Calculated properties

With PBE0, we obtain for RbBiF6 (R-3) a theoretical direct band gap of 6.36 eV and a mass per unit volume of 4.61 g/cc.
With r²SCAN+rVV10, we obtain for tetragonal ZrOSe (P4/nmm, tetragonal) a total magnetic moment per atom of 0.0 Bohr magnetons per atom.